formula, space group, system, method, remark, result, experiment
rhombohedral ordered MgTi0.5Zr0.5O3, R3, -, PBEsol, doubtful, hole mass (harmonic mean over directions) 2.671 m_e, -
diamond (C), -, biaxially strained by -0.5% in the (001) plane, PBE, -, static permittivity 6, "unstrained C (diamond, Fd-3m): static permittivity 5.6 (293 K)"
tetragonal ordered Ba0.5Sr0.5ZrO3, P4/mmm, strained +6.75% in shear between [100] and [001], PET-OMAD-S (machine-learned potential), -, energy relative to the unstrained cell 14.91 meV/atom; shear stress 4.987 GPa, -
orthorhombic NbW3, Cmmm, biaxially strained by -3% in the (001) plane, PBEsol, -, "density of states within about 0.2 eV of the Fermi level 0.436 states/eV per atom; energy relative to the unstrained cell 47.97 meV/atom; mean in-plane stress, positive in tension -16.97 GPa", -